Calculated properties

* zinc-blende gallium(III) arsenide [#216], Cr at the Ga position, charge 0, spin 3/2, about C3v symmetry, nucleus: As with 4 Ga at 2.45 to 2.46 Å, 6.18 Å from the atom with the most spin, mean of 6 alike: DD-PBE0 on HSE06 geometries (remark: the isotropic part lacks core polarization) isotropic part of the ⁷⁵As hyperfine interaction -0.17 MHz, ⁷⁵As anisotropic hyperfine constant b (A∥ = a + 2b) -2.07 MHz